DFT results

r2SCAN meta-GGA predicts that K2MgO4Zr in C2/m (remark: without LO-TO splitting) has a highest optical phonon frequency at Γ of 609 cm-1.